Calculated properties

Task: estimate the PBE result for trirutile MgSb₂O₆ ((001) biaxial strain, ε = +3%).
Answer: strain normal to the (001) plane -1.517 %

Task: estimate the r2SCAN result for SrCaTi₂O₆ (I4̄2m) ((001) biaxial strain, ε = -3.6%).
Answer: strain normal to the (001) plane 2.772 %